DFT results

Cu$_{3}$Sn (150) [Cmcm] by r2SCAN meta-GGA -> surface energy 1.0 J/m2